wurtzite GaN, Mn–N defect pair (Mn_{Ga}–Nᵢ), charge +1, spin 2, about Cs symmetry, nucleus: Ga with 4 N at 1.89 to 1.91 Å, 3.54 Å from the atom with the most spin by HSE06 (remark: a state with opposed spins is lower; not HSE06's ground state; the isotropic part lacks core polarization) -> ⁶⁹Ga isotropic hyperfine coupling -14.4 MHz, ⁶⁹Ga anisotropic hyperfine parameter b (A∥ = a + 2b) -1.42 MHz
beta-Ga₂O₃, Ge–Ti defect pair (Ge_{Ga}–Ti_{Ga}), charge +1, spin 1/2, on the Ga site with 4 O at a mean 1.84 Å and the Ga site with 6 O at a mean 2.00 Å, about C1 symmetry, nucleus: Ga with 4 O at 1.82 to 1.88 Å, 3.32 Å from the atom with the most spin by PBEsol on HSE06 geometries (remark: rough, as it's sensitive to the k-mesh; the isotropic part lacks core polarization) -> ⁶⁹Ga isotropic hyperfine coupling 25.1 MHz, ⁶⁹Ga anisotropic hyperfine parameter b (A∥ = a + 2b) 1.03 MHz
zinc blende GaAs (F4̄3m, No. 216), Mg–vacancy defect pair (Mg_{Ga}–V_{As}), charge +1, spin 1/2, about C3v symmetry, nucleus: Ga with 4 As at 2.45 to 2.46 Å, 7.8 Å from the atom with the most spin, mean of 6 alike by HSE06 (remark: this charge is never the stable one; not fully relaxed; rough, as it's sensitive to the k-mesh; the isotropic part lacks core polarization) -> ⁶⁹Ga isotropic hyperfine coupling 12.7 MHz, ⁶⁹Ga anisotropic hyperfine parameter b (A∥ = a + 2b) 0.41 MHz
zinc blende GaP (F4̄3m, No. 216), Te–vacancy defect pair (Te_{P}–V_{P}), charge +1, spin 1/2, about C1 symmetry, nucleus: Ga with 2 P at 2.41 to 2.43 Å, 1 Ga at 2.70 Å and 1 Te at 2.89 Å, 3.46 Å from the atom with the most spin by DD-PBE0 on HSE06 geometries (remark: this charge is never the stable one; the isotropic part lacks core polarization) -> ⁶⁹Ga isotropic hyperfine coupling 193 MHz, ⁶⁹Ga anisotropic hyperfine parameter b (A∥ = a + 2b) 16.8 MHz